Computed values

Q: What does LAK give for RuPt7Al8 (Pm-3m)?
A: The refractive index at 193 nm is 2.287 and the extinction coefficient at 193 nm is 1.637.

Task: estimate the DFT-LDA result for Zr2SeS (Pc) (remark: doubtful).
Answer: refractive index at 193 nm 2.314 and extinction coefficient at 193 nm 2.441

Task: estimate the HSE06 hybrid DFT result for YCuMo2O8 (P-1).
Answer: refractive index at 193 nm 2.062 and extinction coefficient at 193 nm 1.442

Task: estimate the DFT (PBEsol) result for BaSrTaNbO6 (F-43m, cubic).
Answer: refractive index at 193 nm 1.813

Task: estimate the rMS-RPBEl result for post-perovskite CaRuO3.
Answer: refractive index at 193 nm 1.954 and extinction coefficient at 193 nm 1.409

Q: What does MS0 give for MgZrRhGa (F-43m, cubic)?
A: The refractive index at 193 nm is 1.315 and the extinction coefficient at 193 nm is 2.062.